Sc3S4 (space group Cmmm), P substituting for S (4-fold site), 6.25% P
functional: BEEF-vdW
near-Fermi-level density of states (DOS, window half-width ≈ 0.4 eV): 0.264 states/eV per atom